According to r2SCAN, Hf at the Ti position (8-fold site) in Ti5NiSb3 (space group P6_3/mcm) (1/20 substitution) has an electronic DOS in a window of about ±0.4 eV centered on the Fermi energy of 0.720 states/eV per atom.
At the PBEsol level, La5Ag3(1 1 0) surface (space group P4/mmm) (5.3 Å thick layer) shows an E_vac − EF of 2.95 eV.
According to r2SCAN, Li at the Cu position (site 2 of 2) in famatinite-type Cu3AsSe4 (1/12 substitution) has a ΔE_sub of -1.59 eV.
According to LDA, In2AlGa3Te5Se (space group Cm) (remark: doubtful: it includes the strain energy of another functional's geometry) has a formation energy from the elements of -0.34 eV/atom.